First-principles data

According to rev-vdW-DF2, Fe_2 on α-cristobalite SiO$_2$(101) with 4.9 F/nm² (adsorption only, no surface reaction) (remark: the same calculation in r2SCAN+rVV10 missed its lab check; the two forms lie at unlike depths, so it's no preference of shape; rests on an intact structure that is metastable against reacting with the surface; the heaped form may be barely stable, or a saddle; the flat form isn't level) has an energy of the heaped or upright form less the flat-lying form of 0.22 eV.

According to PBEsol on HSE06 geometries, La$_{\mathrm{Hf}}$-Y$_{\mathrm{Hf}}$ in hafnium dioxide (Pca2$_1$, no. 29) (charge -1, spin 1/2, about C1 symmetry, nucleus: Hf with 7 O at 2.04 to 2.23 Å, 3.02 Å from the atom with the most spin) (remark: this charge is never the stable one; the electron may be partly the host's own) has a net spin on the atom (in its Voronoi cell) of -0.004 electrons.